CaSn(CO3)2 (space group R-3, no. 148) by DFT-r2SCAN -> net magnetic moment 0.0 μB/atom
SrCe5Ni3 (space group R-3m, no. 166) by DFT-r2SCAN -> net magnetic moment 0.0 μB/atom
KBiTc2O6 (space group Pmn2_1, no. 31) by r²SCAN+rVV10 -> net magnetic moment 0.0 μB/atom
FeBi (space group P6/mmm, no. 191) by r²SCAN+rVV10 -> net magnetic moment 0.0 μB/atom
ZrTiWS7 (space group Pm, no. 6) by r²SCAN+rVV10 -> net magnetic moment 0.0 μB/atom
Al2Zr3P8O24F10 (space group P-1, no. 2) by r²SCAN+rVV10 -> net magnetic moment 0.0 μB/atom
K2O (space group P4/nmm, no. 129) by DFT-r2SCAN -> net magnetic moment 0.0 μB/atom
Fe4SnSe3S2 (space group P-1) by r²SCAN+rVV10 -> net magnetic moment 0.0 μB/atom
MgRu3Sb3 (space group P21/c) by r²SCAN+rVV10 -> net magnetic moment 0.0 μB/atom
NaAgSiF6 (space group Immm, no. 71) by DFT-r2SCAN -> net magnetic moment 0.0 μB/atom
PmP2O6Br (space group P-1) by r²SCAN+rVV10 (remark: 4f moments left out) -> net magnetic moment 0.0 μB/atom
Ni3BiN (space group I4/mmm, no. 139) by r²SCAN+rVV10 -> net magnetic moment 0.0 μB/atom
CuC5 (space group Cmcm, no. 63) by r²SCAN+rVV10 -> net magnetic moment 0.0 μB/atom
SiSeF8 (space group P-1, no. 2) by r²SCAN+rVV10 -> net magnetic moment 0.0 μB/atom
ZrNbAl (space group Amm2, no. 38) by DFT-r2SCAN -> net magnetic moment 0.0 μB/atom
RhZn3As3 (space group R-3, no. 148) by r²SCAN+rVV10 -> net magnetic moment 0.0 μB/atom